| Formula | Case | Theory | Remark | Result |
|---|---|---|---|---|
| N2H4 adsorbed on (110)-oriented Mo precovered with ethylbenzene at 1.1 × 10¹⁴ molecules/cm² | 1.75 nm² cell, PhEt: ethylbenzene | rev-vdW-DF2 | - | shortest bond from adsorbate N to surface Mo 2.28 Å; N-H bond length within the adsorbate 1.03 Å; N-N bond length within the adsorbate 1.47 Å |
| trimethyl(pyrrolidino)silane adsorbed on bare β-Mo2N(001) | coverage 0.69 per nm², intact | rev-vdW-DF2 | the surface is metastable, as it has a lower form | shortest bond from adsorbate N to surface Mo 2.45 Å |